DFT results

Compound & Space group & Method & Net moment [μB per atom] \\
\hline
O₈TiW₂ & C2/c, No. 15 & HSE06 & 0.0 \\